First-principles data

[GLLB-SC] Sn3SiO8 (Cmmm), uniaxial strain ∥ [001]: +3%, transverse dimensions constant: mean electron effective mass = 0.24 m_e